Computed values

| formula | system | theory | remark | result |
|---|---|---|---|---|
| Cu (fcc) sigma-7 (321)[-111] symmetric tilt grain boundary with Ru solute | A = 0.96 nm² per solute | r2SCAN | not checked against measurements | segregation energy to the free surface, referenced to a substitutional solute in bulk Cu, without solute migration to another surface site after cleavage (negative favours segregation) 0.36 eV |
| Re at the coincidence interface of Cu(111) with Ta-terminated WC-type TaN(0001) | one solute atom per 0.66 nm², matched at 4:3 surface cells, rotated by 30°, TaN strained by -0.6% and -0.6% | r2SCAN | not checked against measurements; an idealized interface, with no sites tried inside the TaN; the host has moments that may be an artifact; the conductor would break within itself first | free-surface segregation energy of a solute from a substitutional site in bulk Cu to the Cu fracture surface (negative if bound) 0.09 eV |
| Pt at the Cu(111)/Ta2N(0001) coincidence interface (trigonal Ta2N, Ta-terminated) | 1 solute per 0.72 nm², 13:9 surface unit cell match, twist angle 13.9°, Ta2N strain -1.2% and -1.2% | r2SCAN | not checked against measurements; an idealized interface, with no sites tried inside the Ta2N; the conductor would break within itself first | fracture-surface segregation energy of a solute from a substitutional site in bulk Cu to the Ta2N fracture surface, negative if bound -0.67 eV |